Computed values

Task: estimate the DFT-PBEsol result for cubic CaZrF6 (#225) (+0.8% (001) biaxial strain).
Answer: total (electronic + ionic) dielectric constant 5.8

Task: estimate the DFT-PBEsol result for AuSbS2 (#2) (remark: doubtful).
Answer: total (electronic + ionic) dielectric constant 17.6

Task: estimate the DFT-PBEsol result for Ba2OTe (#129).
Answer: total (electronic + ionic) dielectric constant 17.3

Task: estimate the DFT-PBEsol result for LaAgOSe (#129) (under uniaxial strain of -1% in the [001] direction) (remark: doubtful).
Answer: total (electronic + ionic) dielectric constant 21.8

Task: estimate the DFT-r2SCAN result for ZnGa2SeSTe2 (#1).
Answer: total (electronic + ionic) dielectric constant 10.7

Q: What does r²SCAN+D3(BJ) give for MgAl2O4 spinel (#227) (under uniaxial strain of -1.2% in the [111] direction)?
A: The total (electronic + ionic) dielectric constant is 7.7.
In the lab, unstrained MgAl2O4 (spinel, Fd-3m) shows a static permittivity of 8.3 (ceramic, at 9.3 GHz).

Q: What does DFT-PBEsol give for Li2ZnGeSe4 (#121) (remark: doubtful)?
A: The total (electronic + ionic) dielectric constant is 9.1.

Q: What does DFT-r2SCAN give for Li2TlAlSe4 (#82) ((001) biaxial strain, ε_∥ = -3%, ε_⊥ = 0)?
A: The total (electronic + ionic) dielectric constant is 9.6.

Q: What does DFT-PBEsol give for CuAl3As2Se2 (#115) (remark: doubtful)?
A: The total (electronic + ionic) dielectric constant is 11.1.

Q: What does DFT-r2SCAN give for AgInC4N4 (#215)?
A: The total (electronic + ionic) dielectric constant is 3.4.

Q: What does DFT-PBEsol give for zinc blende MgSe?
A: The total (electronic + ionic) dielectric constant is 7.2.

Task: estimate the DFT-PBEsol result for MgZn3Se3Te (#38) (+1.5% (001) biaxial strain) (remark: doubtful).
Answer: total (electronic + ionic) dielectric constant 10.1

Q: What does DFT-PBEsol give for La6MoO12 (#148) (at p = 4 GPa)?
A: The total (electronic + ionic) dielectric constant is 25.0.

Task: estimate the DFT-r2SCAN result for Rb2ZnGeSe4 (#121) (-2% (100) biaxial strain).
Answer: total (electronic + ionic) dielectric constant 7.9

Q: What does DFT-r2SCAN give for Ba3SnS4 (Pmm2) (at 8 GPa)?
A: The total (electronic + ionic) dielectric constant is 15.2.

Q: What does DFT-r2SCAN give for ilmenite-type CaSnO3?
A: The total (electronic + ionic) dielectric constant is 10.1.
As measured, CaSnO3 (perovskite, Pnma) has a static permittivity of 14 (ceramic, 293 K, at 1 MHz).

Task: estimate the DFT-r2SCAN result for Ba3Hf2O7 (#139) (-1.5% (100) biaxial strain).
Answer: total (electronic + ionic) dielectric constant 29.5

Q: What does DFT-PBEsol give for MgY2SiN4 (#121)?
A: The total (electronic + ionic) dielectric constant is 12.8.

Q: What does DFT-PBEsol give for SrPbSn2O6 (R3) (+1.6% uniaxial strain along [0001])?
A: The total (electronic + ionic) dielectric constant is 14.6.

Q: What does DFT-r2SCAN give for BaTaNbO6 (#8) (under uniaxial strain of +0.75% in the [001] direction)?
A: The total (electronic + ionic) dielectric constant is 14.9.

Q: What does DFT-r2SCAN give for Rb2PdSSe (#44)?
A: The total (electronic + ionic) dielectric constant is 8.7.

Q: What does DFT-PBEsol give for RbInSbH (P3m1) (remark: doubtful)?
A: The total (electronic + ionic) dielectric constant is 12.9.

Q: What does DFT-r2SCAN give for CsNaSn2Cl6 (#146)?
A: The total (electronic + ionic) dielectric constant is 8.2.

Q: What does DFT-PBEsol give for Rb2TlInO4 (#10) ((010) biaxial strain, ε_∥ = +2%, ε_⊥ = 0) (remark: doubtful)?
A: The total (electronic + ionic) dielectric constant is 14.5.